Computed values

Task: estimate the r2SCAN+rVV10 result for amorphous In51Ge29W20 oxide (remark: a learned potential made the glass; this method failed its lab check; its conductivities tend to be low).
Answer: Allen-Feldman thermal conductivity at 300 K 0.635 W/(m K) and thermal diffusivity at 300 K 0.274 mm²/s

Q: What does r2SCAN+rVV10 give for a-Sc₂O₃ (remark: a learned potential made the glass; this method failed its lab check; its conductivities tend to be low)?
A: The Allen-Feldman thermal conductivity at 300 K is 1.32 W/(m K) and the thermal diffusivity at 300 K is 0.507 mm²/s.